Calculated properties

At the r²SCAN with HSE06 band edges level, magnesium replacing lanthanum (Mg_La) in Ruddlesden–Popper In2La2BaO7 (optimal growth conditions for forming the defect) (remark: further charges may be stable) shows an E_f(q = +1, EF = E_VBM) of 2.77 eV, an E_f(q = 0, EF = E_VBM) of 2.30 eV and an E_f(q = -1, EF = E_VBM) of 2.94 eV.
According to r²SCAN, In5Rh2Ba(011) surface (space group Immm) (outermost layer half a layer of Ba, subsurface In) has an average surface stress (fxx + fyy)/2 (positive in tension) of 1.0 N/m.
At the r²SCAN level, a (010) slab of barium iridium trioxide (BaIrO3) (space group C2/c) (outermost layer half a layer of Ba2Ir2, subsurface O) shows an E_surf of 0.81 J/m².
According to r²SCAN+rVV10, a self-trapped electron in K5AgO2S (space group P4/mmm) (remark: no self-trapped carrier was found) has a trapping energy E_trap of 0.00 eV.
At the r²SCAN+rVV10 level, the (100) surface of SrRhPdBi2 (space group P21/m) (ending in Bi over SrPdBi) shows an average surface stress (fxx + fyy)/2 (positive in tension) of 1.3 N/m.
At the HSE06 level, manganese replacing zinc (Mn_Zn) in ZnSr2N2 (space group I4/mmm) shows a (+/0) donor level above the valence band of 0.68 eV, a (+/0) donor level below the conduction band of 0.99 eV, a (0/-) acceptor level above the valence band of 0.78 eV and a (0/-) acceptor level below the conduction band of 0.89 eV.
At the r²SCAN level, HgCuAgGeS4(101) surface (space group I-4) (outermost layer half a layer of Hg, subsurface S, from the bulk band edges) shows a conduction band minimum below the vacuum level of 5.00 eV.
According to r²SCAN, a neutral Mn vacancy in ZrMnP (space group Pnma) (Mn-rich) has an unrelaxed defect formation energy of 1.32 eV and a ΔM_net of -2 Bohr magnetons.
According to HSE06, the vacancy–phosphorus complex (V_Si–P_Si) in zinc-blende SiGe (compositionally ordered alloy) (remark: P_Si–v_Si(-3) can rearrange into a lower defect; P_Si–v_Si can rearrange into a lower defect) has a total magnetic moment in charge state -3 of 0 Bohr magnetons.
According to r²SCAN with HSE06 band edges, a bismuth vacancy (V_Bi) in bismuth orthophosphate (BiPO4) (space group P2_1/m) has a spectral width of the emission at T = 300 K (e⁻ capture, initial q = -2) of 0.77 eV.
At the r²SCAN+rVV10 level, Nb2PdSe2S4 (space group C2/m) shows a cell volume per atom of 20.3 Å³/atom.
According to r²SCAN, the vacancy–vacancy complex (V_Zr–V_O) in hafnium zirconate (HfZrO4) (space group Pc) (compositionally ordered alloy) (remark: the host may rearrange around v_O–v_Zr(0)) has a metastable (0/-) acceptor level above the valence band of 0.66 eV.